Computed values

| Crystal | Space group | Case | Theory | Remark | Result |
|---|---|---|---|---|---|
| zinc-blende AlAs | F-43m | Pb on Al's site, with the pure elements as reservoirs | r2SCAN with HSE06 band edges | not checked against measurements | defect formation energy E^f for a mid-gap Fermi level 1.91 eV; favored charge state for the Fermi level at the gap center 1 e |
| Cu (111), bare | - | reaction HfCl4 → HfCl3* + Cl* at a full inhibitor layer of 1,2,4-triazole (bound by triazole → C2H2N3* + ½ H2; 5.4 per nm²), 1.48 nm² cell, gas at 10 Pa | transition-state theory on rev-vdW-DF2//r2SCAN+rVV10 | not checked against measurements; from a constrained structure, not a true saddle; the inhibitors move aside, over an unknown barrier; the product can fall back, so it assumes a further step that takes 1 s; with estimated vibrations | base-10 logarithm of the per-site net rate in s⁻¹ at 150 °C, assuming no competing reactions 2.4; base-10 logarithm of the per-site net rate in s⁻¹ at 250 °C, assuming no competing reactions 2.0; base-10 logarithm of the per-site net rate in s⁻¹ at 350 °C, assuming no competing reactions 0.6 |
| Ge2Zr | No. 63 | r2SCAN structure, axes c < a < b | HSE06 | - | average Fermi velocity 7.15 ×10⁵ m/s |
| alpha-quartz SiO2 | P3221 | vacancy of Si next to interstitial H, charge 0, spin 1/2, about C1 symmetry, nucleus: Si with 4 O at 1.59 to 1.71 Å, 2.46 Å from the atom with the most spin | r2SCAN on HSE06 geometries | - | Voronoi atomic spin population ρ 0.004 electrons |